DFT results

At the SG4 level, the Ti-Pt-Au-Cu compound TiPtAuCu (space group I-4m2) shows a formation energy of -0.50 eV/atom.
At the r²SCAN level, Mn<sub>5</sub>Mg<sub>2</sub>STe<sub>6</sub> (space group R3m) (remark: not the ground state) shows a formation energy of -0.75 eV/atom.
According to HSE06, calcium silver indium telluride (Ca<sub>2</sub>AgInTe<sub>4</sub>) (space group I-42m) has a formation energy of -0.96 eV/atom.
At the vdW-DF3-opt1 level, ordered Hg<sub>0.75</sub>Zn<sub>0.25</sub>Se (space group R3m) shows a formation energy of -0.25 eV/atom.
According to r²SCAN, zinc aluminum bismuth sulfide (ZnAlBiS) (space group R3m) has a formation energy of -0.38 eV/atom.
According to r2SCAN-L, zirconium molybdenum sulfide (ZrMoS<sub>4</sub>) (space group Cm) (remark: doubtful: it includes the strain energy of another functional's geometry) has a formation energy of -1.15 eV/atom.
At the PBEsol level, HfTi3N2 (space group Amm2) shows a formation energy of -1.42 eV/atom.
According to TM, Tl<sub>2</sub>AlIr<sub>3</sub>Mn<sub>3</sub>Ta<sub>3</sub> (space group Imm2) (remark: doubtful: it includes the strain energy of another functional's geometry) has a formation energy of -0.13 eV/atom.
According to PBEsol, PbLi<sub>2</sub>GeTeS<sub>2</sub>Se (space group Cm) has a formation energy of -0.70 eV/atom.
According to PBEsol, Al<sub>4</sub>InSb<sub>4</sub>As (space group Cm) has a formation energy of -0.15 eV/atom.
According to r2SCAN+rVV10, LaNiO3 (space group R-3c) has a formation energy of -2.56 eV/atom.
At the r2SCAN-L level, the Ta-V-Mo-Ru compound TaVMoRu (space group P4mm) shows a formation energy of -0.28 eV/atom.
According to LDA, the La-Co-Al compound LaCoAl<sub>6</sub> (space group P4/mmm) has a formation energy of -0.40 eV/atom.
According to PBEsol+D3(BJ), CsRbAs2F8 (space group C2) (remark: doubtful: it includes the strain energy of another functional's geometry) has a formation energy of -2.41 eV/atom.
At the r²SCAN level, bismuth molybdenum nitride (BiMoN<sub>3</sub>) (space group Pmc2<sub>1</sub>) (remark: doubtful: two programs disagree under PBEsol) shows a formation energy of 0.11 eV/atom.
According to r²SCAN, MoWSiGe<sub>3</sub> (space group Amm2) has a formation energy of -0.07 eV/atom.